Calculated properties

Q: What does rVV10 give for InSbSSe2 in P3m1, No. 156?
A: The mean electron effective mass is 0.16 electron masses.

Task: estimate the GGA-PBEsol result for YCu2O4 in I41/a, No. 88.
Answer: volume 10.7 Å³ per atom

Q: What does HSEsol give for the Sc3BiTe2(110) surface in I4/mmm, No. 139 (8.8 Å thin film) (remark: doubtful: it includes the strain energy of another functional's geometry)?
A: The surface energy is 0.47 J/m².

Q: What does GGA-PBEsol give for Cd replacing Ag in NiAgCu2In2 in P3m1, No. 156 (1 out of 6)?
A: The substitution energy is 0.00 eV.

Q: What does r²SCAN give for MnGe in P213 (remark: doubtful)?
A: The volume is 13.8 Å³ per atom.

Task: estimate the MACE-MPA-0 (machine-learned potential) result for Ba2SrReO6 in I4/m.
Answer: highest zone-centre vibration of the computed cell 742.1 cm⁻¹

Q: What does HSE give for the Sr2TaO4(100) surface in I4/mmm, No. 139 (6.0 Å thin film) (remark: doubtful: it includes the strain energy of another functional's geometry)?
A: The surface energy is 0.93 J/m².

Q: What does HISS give for NbCoPb in F-43m?
A: The hole mass (harmonic mean over directions) is 0.528 m_e, the shear modulus (Hill average) is 77.66 GPa, the Young's modulus (Hill average) is 203.2 GPa, the elastic constant C11 is 324.2 GPa, the elastic constant C12 is 102.5 GPa and the elastic constant C44 is 60.99 GPa.

Task: estimate the r²SCAN result for Au replacing Hg in HgRhF6 in R-3, No. 148 (1 out of 4).
Answer: lattice constant a 5.098 Å, lattice constant c 14.59 Å, mean distance from the doped site to its 6 nearest neighbours 2.185 Å and change in volume per atom -2.218 %

Task: estimate the r²SCAN result for strontium hafnate in Ima2, No. 46.
Answer: volume 14.9 Å³ per atom

Task: estimate the HSE result for BaSrLi2Bi2Te6 in Pm, No. 6.
Answer: volume 33.8 Å³ per atom

Task: estimate the GGA-PBEsol result for a (110) film of CoGaGe (about 10 Å thick, orientation given in the ordered crystal's axes, with nickel in place of the outermost cobalt).
Answer: work function 4.73 eV